Simulation summary

An O atom (bonded to 1 Ga and 3 Zn; 2.98 Å from the defect) at an O vacancy holding two H (charge 0; as two H on metals; the missing O was bonded to 3 In and 1 Zn; nearest metals Zn at 1.9 Å, In at 2.2 Å, In at 2.2 Å, In at 2.3 Å and Zn at 3.0 Å) in amorphous InGaZnO4 (a-InGaZnO4) was studied in LAK on r2SCAN geometries (remark: such values missed their lab check; a learned potential made the glass; the sign means little, as η is near 1), where its quadrupole coupling C_Q of ¹⁷O equals -1.98 MHz.